{"formula": "interstitial H in amorphous InGaZnO4 (cooled at 3 K/ps)", "case": "mean over samples", "xc": "r2SCAN + transition-state theory", "remark": "a learned potential made the glass; the activation energy is too high, to judge by measurements", "log10 of the effective defect diffusivity in cm²/s at 100 °C, Fermi level at the conduction band minimum, including trapping at charge -1": -17.4, "log10 of the effective defect diffusivity in cm²/s at 200 °C, Fermi level at the conduction band minimum, including trapping at charge -1": -14.0, "log10 of the effective defect diffusivity in cm²/s at 300 °C, Fermi level at the conduction band minimum, including trapping at charge -1": -11.8, "log10 of the effective defect diffusivity in cm²/s at 400 °C, Fermi level at the conduction band minimum, including trapping at charge -1": -10.2}